At the B3LYP-D4/C-PCM level, the first transition state in the aqueous cleavage of the Sn-O bond of Sn(CH3)2(OH)-OSn(OH)2CH3 (a cluster model of a tin-oxo resist) by HCl (3 further explicit waters, etchant at 1 mol/L, its parts already together, a path on which the metal first binds the new group; at this point: Sn-Cl forms) (remark: the vibrations don't confirm a saddle) shows a tin–oxygen separation along the bond to the leaving group of 2.109 Å, a modulus of the imaginary frequency ω$_{i}$ of 26 1/cm, a length of the partially formed Sn-Cl bond of 3.587 Å and an attack angle relative to the bond to the leaving group of 57 deg. At the B3LYP-D4/C-PCM level, the third transition state in the aqueous cleavage of the Sn-O bond of Sn(OH)3-OSi(OH)3 (a cluster model of a silicate of Sn) by HF with H3O⁺ (3 further explicit waters, etchant at 1 mol/L, its parts already together, a path on which the metal first binds the new group; at this point: Sn-O breaks) shows a tin–oxygen separation along the bond to the leaving group of 2.565 Å.